Computed values

Task: estimate the ωB97M-V//ωB97X-D3(BJ) result for the gas-phase oxygen transfer Ru(CO)3 + N2O → RuO(CO)3 + N2 (remark: this method missed its lab check on activation energies; spin-contaminated; a far lower saddle may exist).
Answer: activation enthalpy at 298 K (from separated reactants, singlet path) -9.5 kJ/mol

Q: What does PBE0-D3(BJ)//ωB97X-D3(BJ) give for the gas-phase protolysis B(CH3)3 + CH3C(O)OH → B(CH3)2(OC(CH3)(O)) + CH4 (remark: the same calculation in ωB97M-V missed its lab check on activation energies)?
A: The activation enthalpy at 298 K (from separated reactants, singlet path) is 16.3 kJ/mol.

Task: estimate the PBE0-D3(BJ)//ωB97X-D3(BJ) result for the gas-phase ligand exchange MoCp2Cl2 + BH3 → MoHCp2Cl + BH2Cl (remark: not checked against measurements).
Answer: activation enthalpy at 298 K (from separated reactants, singlet path) 31.4 kJ/mol

Q: What does PBE0-D3(BJ)//ωB97X-D3(BJ) give for the metathesis reaction WOF$_{4}$ + GeH$_{4}$ → WH(O)F$_{3}$ + GeH$_{3}$F in the gas phase (remark: not checked against measurements)?
A: The activation enthalpy at 298 K (from separated reactants, singlet path) is 105.0 kJ/mol.

Task: estimate the PBE0-D3(BJ)//ωB97X-D3(BJ) result for the gas-phase protolysis Ni(CH2CHCH2)Cp + CH3CH(CH3)OH → Ni(CH3CH(CH3)O)Cp + CH3CHCH2 (remark: the same calculation in ωB97M-V missed its lab check on activation energies; spin-contaminated).
Answer: activation enthalpy at 298 K (from separated reactants, singlet path) 59.1 kJ/mol

Task: estimate the r²SCAN-D4//ωB97X-D3(BJ) result for Si(CH$_{3}$)$_{3}$(N(CH$_{3}$)$_{2}$)(g) + CH$_{3}$SH(g) → Si(CH$_{3}$)$_{3}$(SCH$_{3}$)(g) + HN(CH$_{3}$)$_{2}$(g) (remark: the same calculation in ωB97M-V missed its lab check on activation energies; part of the path wasn't followed, so the barrier may be higher).
Answer: activation enthalpy at 298 K (from separated reactants, singlet path) 74.9 kJ/mol

Task: estimate the r²SCAN-D4//ωB97X-D3(BJ) result for the gas-phase oxidative addition RuH2(PF3)3 + SiH2Cl2 → RuH2(SiH2Cl)Cl(PF3)3 (remark: the same calculation in ωB97M-V missed its lab check on activation energies).
Answer: activation enthalpy at 298 K (from separated reactants, singlet path) -32.3 kJ/mol

Task: estimate the PBE0-D3(BJ)//ωB97X-D3(BJ) result for the gas-phase reaction Ir(OH)$_{2}$F$_{4}$ + H$_{2}$O → Ir(OH)$_{3}$F$_{3}$ + HF (remark: the same calculation in ωB97M-V missed its lab check on activation energies; strong spin-orbit coupling is left out).
Answer: activation enthalpy at 298 K (from separated reactants, quartet path) 156.2 kJ/mol